Calculated properties

We ran r²SCAN on Cu4SnGeTe6 (Cm) and found that its average distance from Sn to its 4 nearest neighbors is 2.813 Å and its average distance from Ge to its 4 nearest neighbors is 2.677 Å.
When Cu2GeO6Sn (Pmm2) is calculated with r²SCAN+D3(BJ), the average distance from Sn to its 4 nearest neighbors is 1.968 Å.
When Li4Pb2SnGeS4Se4 (P2) is calculated with PBEsol, the average distance from Sn to its 4 nearest neighbors is 2.457 Å and the average distance from Ge to its 4 nearest neighbors is 2.307 Å.
We ran r²SCAN+D3(BJ) on SSeSn (Pc) and found that its average distance from Sn to its 4 nearest neighbors is 2.482 Å.
We ran HSE06 on Ge3P4RuSn (P1) and found that its average distance from Sn to its 4 nearest neighbors is 2.485 Å.